DFT results

compound & space group & method & result \\
\hline
HgAg₂GeSe₄ & I4̄ & DFT (r2SCAN) & mass per unit volume 6.270 g/cm^3; average nearest-neighbor distance 2.490 Å; lattice parameter a 6.061 Å; lattice parameter c 11.60 Å; mean distance between the selenium site and the 4 closest atoms 2.593 Å \\
Ti₄C₂AsP & P6̄m2 & DFT (r2SCAN) & mass per unit volume 5.157 g/cm^3; average nearest-neighbor distance 2.269 Å; lattice parameter a 3.200 Å; lattice parameter c 11.66 Å; mean distance between the arsenic site and the 12 closest atoms 2.907 Å \\